crystal & symmetry & method & C11 [GPa] & C12 [GPa] & C13 [GPa] & C22 [GPa] & C23 [GPa] & C33 [GPa] \\
\hline
MnGa3 & #62 & r²SCAN & 120 & 32.3 & 46.9 & 162 & 17.1 & 112 \\